Calculated properties

| Compound | Symmetry | Case | Functional | Remark | Net moment [μB per atom] |
|---|---|---|---|---|---|
| MnPtNi2 | C2/m | - | DFT (PBEsol) | - | 1.1 |
| NbMoSeTe3 | P3m1 | -1.5% biaxial strain in the (0001) plane | DFT-LDA | - | 0.0 |
| Mn2FeIn | P4/mmm | - | HSE06 hybrid DFT | doubtful: this method may have relaxed the cell to another structure than the given one | 2.8 |
| NiSnO3 | R-3 | -2.25% uniaxial strain along [11-20] | LDA+U | - | 0.4 |
| MnIn | P6/mmm | +2% uniaxial strain along [11-20], other dimensions held | DFT (PBEsol) | - | 1.4 |
| Cr6PdPtN2 | Fm-3m | +2.25% shear strain between [001] and [110] | HSE06 hybrid DFT | - | 1.4 |
| Co5Ni | P4/mmm | - | r2SCAN meta-GGA | - | 1.7 |
| Sr2MnPbTe4 | P2/m | - | r2SCAN meta-GGA | - | 0.6 |
| CdI2-type vanadium(II) iodide | - | -1.5% uniaxial strain along [1-100] | r2SCAN+rVV10 | - | 1.0 |
| Co2RuAl2 | C2/m | - | DFT-LDA | - | 0.5 |
| FeNi2Te3 | R-3c | - | r2SCAN meta-GGA | - | 0.4 |
| FeInF6 | R-3 | - | DFT (PBEsol) | not the ground state | 0.6 |